Calculated properties

Within r2SCAN+rVV10, a free-standing cubic (P-43m) ZrO2(111) slab with 4 cation layers (bare, held to its symmetry) (remark: not checked against measurements; keeps its phase only while its symmetry is held) is found to have an in-plane surface stress τ in the direction of the 7.22 Å cell vector (positive in tension) of 5.24 N/m, a surface stress τ transverse to the 7.22 Å unit-cell edge (τ > 0 tensile) of 5.24 N/m and an absolute off-diagonal component of the surface stress tensor, with one axis along the 7.22 Å cell edge of 0.00 N/m.